{"formula": "orthorhombic AgSbSe3Sn", "sg": "Pmn2_1, No. 31", "xc": "r²SCAN with spin-orbit coupling", "overall proportion of CBM spin polarization along one axis from r2SCAN [%]": 71, "ΔE_valley (VBM, r2SCAN) [meV]": 0.000}
{"formula": "tetragonal BiIO2Sr", "sg": "I4mm, No. 107", "xc": "r²SCAN with spin-orbit coupling", "overall proportion of CBM spin polarization along one axis from r2SCAN [%]": 50, "ΔE_valley (VBM, r2SCAN) [meV]": 0.000}